Relaxed structures from a DFT study of Be on C's site next to O on C's site in C (Fd-3m)

They can include metastable forms and reference structures, such as a clean host or a free molecule. Learned potentials proposed many of the starting structures, and made any amorphous part.

A periodic cell (BeC214O), relaxed in HSE06:
216
Lattice="0 0 10.6793 0 -10.6793 0 10.6793 0 0" pbc="T T T"
C 4.004 -10.233 0.445
C 7.566 -10.248 0.447
C 5.782 -8.452 0.446
C 9.359 -8.455 0.447
C 2.241 -8.436 0.442
C 0.448 -6.671 0.446
C 4.008 -6.668 0.444
C 7.563 -6.67 0.446
C 2.225 -4.892 0.444
C 5.78 -4.897 0.444
C 9.344 -4.892 0.445
C 0.441 -3.107 0.44
C 4.003 -3.114 0.444
C 7.548 -3.13 0.442
C 2.218 -1.329 0.44
C 5.783 -1.336 0.446
C 0.497 -10.16 0.496
C 9.271 -1.386 0.496
C 3.119 -9.34 1.336
C 6.673 -9.339 1.336
C 1.339 -7.557 1.338
C 4.894 -7.561 1.336
C 8.45 -7.562 1.336
C 3.115 -5.781 1.334
C 6.672 -5.783 1.336
C 10.234 -5.782 1.334
C 1.332 -3.999 1.33
C 4.892 -4.004 1.334
C 8.452 -4.007 1.336
C 3.111 -2.22 1.33
C 6.669 -2.227 1.338
C 10.216 -2.228 1.339
C 1.34 -0.425 1.339
C 4.893 -0.443 1.334
C 10.255 -9.33 1.352
C 8.442 -0.464 1.352
C 2.235 -10.235 2.234
C 5.784 -10.235 2.225
C 9.346 -10.234 2.223
C 4.006 -8.452 2.225
C 7.565 -8.454 2.226
C 0.443 -8.436 2.24
C 2.226 -6.669 2.225
C 5.784 -6.673 2.225
C 9.347 -6.672 2.225
C 0.445 -4.892 2.224
C 4.003 -4.892 2.224
C 7.563 -4.895 2.225
C 2.222 -3.111 2.221
C 5.781 -3.115 2.225
C 9.346 -3.123 2.233
C 0.441 -1.329 2.217
C 4.003 -1.333 2.224
C 7.548 -1.331 2.24
C 1.337 -9.34 3.117
C 4.896 -9.342 3.115
C 8.457 -9.345 3.114
C 3.116 -7.562 3.114
C 6.674 -7.563 3.115
C 10.238 -7.554 3.122
C 1.336 -5.781 3.114
C 4.894 -5.782 3.114
C 8.453 -5.784 3.115
C 3.113 -4.002 3.112
C 6.673 -4.004 3.114
C 10.232 -4.009 3.119
C 1.332 -2.22 3.109
C 4.892 -2.224 3.114
C 8.452 -2.226 3.117
C 3.12 -0.441 3.119
C 6.666 -0.447 3.122
C 10.234 -0.444 3.111
C 0.446 -10.233 4.002
C 4.008 -10.234 4.007
C 7.563 -10.233 4.005
C 2.226 -8.452 4.005
C 5.785 -8.453 4.004
C 9.345 -8.451 4.005
C 0.445 -6.668 4.007
C 4.005 -6.673 4.004
C 7.564 -6.674 4.004
C 2.225 -4.892 4.002
C 5.784 -4.894 4.004
C 9.345 -4.896 4.007
C 0.445 -3.114 4.002
C 4.003 -3.114 4.002
C 7.563 -3.115 4.005
C 2.225 -1.333 4.002
C 5.78 -1.334 4.007
C 9.344 -1.334 4.002
C 3.116 -9.342 4.894
C 6.675 -9.343 4.894
C 10.236 -9.343 4.892
C 1.337 -7.561 4.893
C 4.895 -7.563 4.894
C 8.455 -7.563 4.894
C 3.115 -5.782 4.893
C 6.674 -5.783 4.894
C 10.236 -5.784 4.894
C 1.336 -4.004 4.891
C 4.894 -4.004 4.893
C 8.453 -4.004 4.894
C 3.115 -2.224 4.891
C 6.672 -2.226 4.893
C 10.234 -2.224 4.892
C 1.335 -0.443 4.892
C 4.895 -0.445 4.894
C 8.454 -0.445 4.892
C 2.227 -10.235 5.782
C 5.783 -10.232 5.782
C 9.346 -10.234 5.779
C 0.447 -8.452 5.78
C 4.006 -8.453 5.784
C 7.564 -8.452 5.782
C 2.226 -6.673 5.783
C 5.785 -6.673 5.783
C 9.344 -6.672 5.782
C 0.445 -4.897 5.779
C 4.005 -4.894 5.783
C 7.564 -4.894 5.784
C 2.226 -3.115 5.78
C 5.784 -3.115 5.783
C 9.347 -3.115 5.782
C 0.448 -1.336 5.781
C 4.008 -1.334 5.779
C 7.563 -1.336 5.78
C 1.337 -9.339 6.672
C 4.895 -9.343 6.674
C 8.456 -9.345 6.667
C 3.116 -7.563 6.673
C 6.675 -7.563 6.673
C 10.24 -7.556 6.666
C 1.337 -5.783 6.671
C 4.895 -5.783 6.673
C 8.455 -5.783 6.674
C 3.116 -4.004 6.672
C 6.674 -4.005 6.673
C 10.238 -4.012 6.665
C 1.339 -2.227 6.668
C 4.894 -2.226 6.671
C 8.45 -2.225 6.672
C 3.124 -0.447 6.665
C 6.667 -0.449 6.666
C 10.235 -0.444 6.67
C 0.443 -3.13 7.546
C 2.241 -1.331 7.546
C 0.449 -10.248 7.565
C 4.006 -10.233 7.562
C 7.555 -10.231 7.553
C 2.227 -8.454 7.564
C 5.784 -8.452 7.562
C 9.342 -8.443 7.553
C 0.447 -6.67 7.562
C 4.006 -6.674 7.563
C 7.564 -6.672 7.562
C 2.226 -4.895 7.562
C 5.785 -4.894 7.563
C 9.345 -4.894 7.562
C 4.006 -3.115 7.562
C 7.565 -3.116 7.564
C 5.782 -1.336 7.562
C 9.359 -1.337 7.565
C 10.268 -9.295 8.405
C 1.337 -7.562 8.449
C 6.673 -2.225 8.449
C 10.255 -2.241 8.44
C 1.353 -0.464 8.44
C 8.406 -0.477 8.405
C 3.115 -9.345 8.455
C 6.668 -9.345 8.455
C 4.895 -7.563 8.454
C 8.456 -7.557 8.455
C 3.116 -5.784 8.452
C 6.675 -5.783 8.454
C 10.236 -5.781 8.453
C 1.337 -4.007 8.45
C 4.896 -4.004 8.452
C 8.457 -4.004 8.455
C 3.119 -2.226 8.45
C 4.893 -0.445 8.453
C 2.225 -10.234 9.345
C 5.781 -10.234 9.344
O 9.273 -10.162 9.272
C 4.006 -8.451 9.344
C 7.555 -8.443 9.341
C 2.227 -6.672 9.345
C 5.783 -6.672 9.343
C 9.346 -6.669 9.344
C 0.446 -4.892 9.343
C 4.008 -4.896 9.344
C 7.563 -4.894 9.344
C 2.235 -3.123 9.345
C 5.784 -3.115 9.345
C 9.346 -3.113 9.345
C 0.497 -1.386 9.27
C 4.004 -1.334 9.343
C 0.449 -8.455 9.358
C 7.566 -1.337 9.358
C 4.893 -9.343 10.235
C 3.124 -7.554 10.236
C 6.667 -7.556 10.238
C 10.235 -7.559 10.233
C 1.335 -5.782 10.233
C 4.895 -5.784 10.235
C 8.454 -5.781 10.235
C 3.12 -4.009 10.23
C 6.666 -4.012 10.236
C 10.234 -4.001 10.233
C 1.34 -2.228 10.215
C 4.893 -2.224 10.233
C 3.113 -0.444 10.233
C 6.671 -0.444 10.233
C 1.353 -9.33 10.254
C 8.406 -9.295 10.267
C 8.442 -2.241 10.254
Be 10.255 -0.464 10.253

A periodic cell (BeC214O, charge -2), relaxed in HSE06:
216
Lattice="0 0 10.6793 0 -10.6793 0 10.6793 0 0" pbc="T T T"
C 4.008 -10.233 0.442
C 7.598 -10.242 0.419
C 5.791 -8.455 0.441
C 2.247 -8.434 0.445
C 4.013 -6.67 0.444
C 7.567 -6.667 0.449
C 2.227 -4.886 0.444
C 5.78 -4.899 0.442
C 9.344 -4.888 0.445
C 0.438 -3.102 0.436
C 4.002 -3.112 0.441
C 7.547 -3.13 0.433
C 2.216 -1.326 0.439
C 5.789 -1.334 0.435
C 0.515 -10.163 0.514
C 9.358 -8.404 0.484
C 0.454 -6.655 0.453
C 9.271 -1.381 0.48
C 3.124 -9.339 1.338
C 6.691 -9.344 1.32
C 1.343 -7.553 1.341
C 4.901 -7.564 1.334
C 3.117 -5.78 1.334
C 6.673 -5.783 1.335
C 10.237 -5.773 1.34
C 1.331 -3.994 1.33
C 4.891 -4.004 1.331
C 8.449 -4.005 1.333
C 3.109 -2.218 1.327
C 6.669 -2.227 1.33
C 10.212 -2.221 1.329
C 8.448 -0.461 1.337
C 1.347 -0.418 1.346
C 4.898 -0.445 1.328
C 10.26 -9.322 1.357
C 8.461 -7.54 1.355
C 2.24 -10.235 2.239
C 5.791 -10.236 2.217
C 9.349 -10.232 2.221
C 4.011 -8.453 2.225
C 7.571 -8.452 2.225
C 0.446 -8.434 2.246
C 2.229 -6.668 2.227
C 5.787 -6.675 2.224
C 9.347 -6.661 2.237
C 0.445 -4.886 2.226
C 4.004 -4.892 2.223
C 7.563 -4.895 2.224
C 2.221 -3.108 2.22
C 5.78 -3.115 2.22
C 9.345 -3.12 2.229
C 0.44 -1.326 2.215
C 4.004 -1.333 2.22
C 7.549 -1.329 2.23
C 1.339 -9.339 3.122
C 4.899 -9.344 3.111
C 8.458 -9.346 3.114
C 3.117 -7.563 3.116
C 6.676 -7.567 3.114
C 10.239 -7.553 3.129
C 1.336 -5.78 3.116
C 4.894 -5.785 3.113
C 8.454 -5.783 3.118
C 3.112 -4.002 3.11
C 6.672 -4.005 3.11
C 10.23 -4.006 3.117
C 1.329 -2.218 3.108
C 4.891 -2.225 3.109
C 8.45 -2.225 3.112
C 3.12 -0.441 3.119
C 6.667 -0.448 3.117
C 10.234 -0.443 3.111
C 0.444 -10.233 4.007
C 4.004 -10.237 4.003
C 7.563 -10.236 4.004
C 2.226 -8.453 4.01
C 5.787 -8.457 4.003
C 9.345 -8.455 4.009
C 0.445 -6.67 4.012
C 4.006 -6.675 4.004
C 7.565 -6.678 4.005
C 2.224 -4.892 4.003
C 5.783 -4.896 4.002
C 9.342 -4.901 4.003
C 0.442 -3.112 4.001
C 4.001 -3.114 4
C 7.561 -3.118 3.998
C 2.222 -1.333 4.003
C 5.777 -1.336 4
C 9.342 -1.334 4.001
C 3.112 -9.344 4.898
C 6.672 -9.35 4.893
C 10.232 -9.348 4.9
C 1.335 -7.564 4.899
C 4.895 -7.568 4.894
C 8.454 -7.57 4.899
C 3.114 -5.785 4.893
C 6.673 -5.79 4.892
C 10.234 -5.787 4.895
C 1.332 -4.004 4.89
C 4.892 -4.006 4.891
C 8.452 -4.017 4.881
C 3.11 -2.225 4.889
C 6.67 -2.229 4.886
C 10.229 -2.228 4.89
C 1.329 -0.445 4.897
C 4.886 -0.446 4.885
C 8.451 -0.449 4.893
C 2.218 -10.236 5.79
C 5.769 -10.243 5.768
C 9.341 -10.24 5.792
C 0.442 -8.455 5.79
C 4.005 -8.457 5.786
C 7.566 -8.465 5.791
C 2.226 -6.675 5.786
C 5.785 -6.68 5.783
C 9.344 -6.677 5.786
C 0.443 -4.899 5.778
C 4.003 -4.896 5.782
C 7.561 -4.901 5.778
C 2.221 -3.115 5.779
C 5.781 -3.118 5.78
C 9.337 -3.137 5.761
C 0.436 -1.334 5.788
C 4.002 -1.336 5.775
C 7.558 -1.345 5.773
C 8.456 -2.259 6.642
C 6.651 -0.447 6.649
C 8.452 -9.361 6.688
C 1.321 -9.344 6.69
C 4.895 -9.35 6.671
C 3.116 -7.567 6.675
C 6.676 -7.571 6.675
C 10.235 -7.562 6.677
C 1.336 -5.783 6.671
C 4.893 -5.79 6.672
C 8.453 -5.787 6.672
C 3.111 -4.005 6.67
C 6.67 -4.014 6.669
C 10.233 -4.016 6.659
C 1.331 -2.227 6.668
C 4.888 -2.229 6.668
C 10.214 -0.454 6.689
C 3.118 -0.448 6.666
C 0.435 -3.13 7.546
C 9.307 -1.368 7.547
C 2.232 -1.329 7.548
C 7.559 -10.287 7.557
C 0.42 -10.242 7.597
C 4.005 -10.236 7.562
C 2.226 -8.452 7.57
C 5.792 -8.465 7.565
C 9.342 -8.445 7.571
C 0.45 -6.667 7.566
C 4.007 -6.678 7.564
C 7.563 -6.674 7.562
C 2.225 -4.895 7.562
C 5.78 -4.901 7.56
C 9.343 -4.896 7.56
C 3.999 -3.118 7.559
C 7.557 -3.13 7.555
C 5.774 -1.345 7.557
C 8.314 -0.617 8.313
C 1.334 -4.005 8.447
C 3.113 -2.225 8.449
C 10.239 -2.239 8.429
C 1.339 -0.461 8.446
C 4.894 -0.449 8.45
C 6.689 -9.361 8.451
C 3.115 -9.346 8.457
C 10.26 -9.252 8.487
C 4.9 -7.57 8.452
C 8.456 -7.553 8.454
C 1.356 -7.54 8.46
C 3.119 -5.783 8.453
C 6.673 -5.787 8.451
C 10.236 -5.778 8.453
C 4.883 -4.017 8.451
C 8.452 -4.007 8.451
C 6.644 -2.259 8.455
C 2.223 -10.232 9.347
C 5.793 -10.24 9.34
C 4.01 -8.455 9.344
C 7.573 -8.445 9.34
C 2.239 -6.661 9.346
C 5.787 -6.677 9.342
C 9.349 -6.661 9.348
C 0.446 -4.888 9.343
C 4.004 -4.901 9.341
C 7.561 -4.896 9.342
C 2.23 -3.12 9.344
C 5.762 -3.137 9.336
C 9.341 -3.112 9.34
C 0.481 -1.381 9.269
C 7.548 -1.368 9.306
C 4.002 -1.334 9.34
C 0.486 -8.404 9.356
O 9.496 -9.887 9.495
C 4.901 -9.348 10.23
C 3.13 -7.553 10.238
C 6.679 -7.562 10.234
C 10.249 -7.532 10.247
C 1.341 -5.773 10.235
C 4.896 -5.787 10.233
C 8.454 -5.778 10.235
C 3.118 -4.006 10.229
C 6.66 -4.016 10.232
C 10.231 -3.997 10.23
C 1.33 -2.221 10.21
C 4.891 -2.228 10.227
C 8.431 -2.239 10.238
C 6.69 -0.454 10.213
C 3.112 -0.443 10.232
Be 10.226 -0.416 10.225
C 1.358 -9.322 10.259
C 8.488 -9.252 10.259
